beta-Si3N4 in No. 176, substitutional Cr impurity at the Si site (Cr_Si), charge +1, spin 1/2, about Cs symmetry, nucleus: N with 3 Si at 1.72 to 1.74 Å, 3.38 Å from the atom with the most spin, mean of 2 alike
functional: HSE06
isotropic ¹⁴N hyperfine coupling a: -0.44 MHz
axial ¹⁴N hyperfine coupling b (A∥ = a + 2b): -0.45 MHz
quadrupole coupling eQVzz/h of ¹⁴N: -2.16 MHz
field-gradient asymmetry η: 0.03
net spin on the atom (in its Voronoi cell): -0.009 electrons
net p spin on the atom (in its PAW sphere): -0.007 electrons

wurtzite GaN in P63mc, Fe on Ga's site next to interstitial H, charge +1, spin 5/2, about C3v symmetry, nucleus: N with 4 Ga at 2.01 to 2.08 Å and 1 Fe at 2.21 Å, 2.21 Å from the atom with the most spin
functional: DD-PBE0 on HSE06 geometries
isotropic ¹⁴N hyperfine coupling a: 6.05 MHz
axial ¹⁴N hyperfine coupling b (A∥ = a + 2b): 0.97 MHz
quadrupole coupling eQVzz/h of ¹⁴N: 0.74 MHz
net spin on the atom (in its Voronoi cell): 0.141 electrons

orthorhombic Si2N2O in No. 36, vacancy–vacancy defect pair (V_Si–V_O), charge -1, spin 1/2, about C1 symmetry, nucleus: N with 2 Si at 1.69 Å, with the most spin
functional: DD-PBE0 on HSE06 geometries
isotropic ¹⁴N hyperfine coupling a: 51.9 MHz
axial ¹⁴N hyperfine coupling b (A∥ = a + 2b): 37.5 MHz
quadrupole coupling eQVzz/h of ¹⁴N: 5.27 MHz
net spin on the atom (in its Voronoi cell): 0.807 electrons

AlN, substitutional Si impurity at the N site (Si_N), charge +2, spin 3/2, about C3v symmetry, nucleus: N with 4 Al at 1.84 to 1.90 Å, 3.39 Å from the atom with the most spin, mean of 3 alike
functional: DD-PBE0 on HSE06 geometries
isotropic ¹⁴N hyperfine coupling a: 2.05 MHz
axial ¹⁴N hyperfine coupling b (A∥ = a + 2b): 0.84 MHz
quadrupole coupling eQVzz/h of ¹⁴N: 0.18 MHz
net spin on the atom (in its Voronoi cell): 0.043 electrons